Calculations on the (100) surface of Rb3BO3 [P21/c] with G0W0@r2SCAN, with the vacuum from r2SCAN yield an EA (G0W0) of -1.21 eV and a G₀W₀ ionization energy (IE) of the lowest-energy facet of 4.23 eV.

With r²SCAN, we obtain for a (11-20)-oriented surface of SrCaLaIn5As6 [P3m1, no. 156] (remark: on (11−20), N next to Ca and La, H to As and La) an energy of dissociatively adsorbed NH3 with adjacent fragments, using the r²SCAN functional of -1.11 eV.

With r2SCAN+rVV10, against HSE06's band edges, we obtain for the point defect H_i in PbCl2-type tin(II) chloride a donor level below the CBM of 1.95 eV, an acceptor transition level relative to the valence band maximum of 1.96 eV and a min(ET − EV, EC − ET) for the deepest defect level of 1.95 eV.

Calculations on W2Ru5BeB2 [P4/mbm, no. 127] with r²SCAN yield a ΔHf of -0.3 eV/atom.

With the study of a defect (r2SCAN+rVV10, against HSE06's band edges), we obtain for interstitial H in Hg2CdSe3 [Cc] an E_form (mid-gap Fermi level, growth conditions favoring the defect) of 0.83 eV.

Calculations on a (010)-oriented surface of Ga2Ge2O7 [P21/c, no. 14] with r²SCAN (remark: perhaps lowered by a distortion) yield a γ_surf of 1.2 J/m^2.

Calculations on GeVO4 [Cmcm, no. 63] with HSE yield a calculated smallest direct gap of 3.39 eV, a density of 4.58 g/cm^3 and an energy above the convex hull of competing phases of 86 meV per atom.

Calculations on the neutral point defect V_Te in AgCuIn2Te2Se2 [C2, no. 5] with r2SCAN+rVV10 yield a vacancy-induced change in total magnetic moment of 0.00 μB.

With r²SCAN, we obtain for TiWFe2Os2Al2 [I-42d, no. 122] a volume of 13 Å³ per atom.

With r²SCAN, we obtain for Lu2Tc3In [P63/mmc, no. 194] a bulk modulus of 151 GPa.

With r2SCAN+rVV10, we obtain for Cs3SeS4 [P-1, no. 2] a volume of 35 Å³ per atom.

With HSEsol, we obtain for LiGdCu8Mg2Si4Te4Se12 [Pm, no. 6] a calculated electronic band gap of 1.9 eV.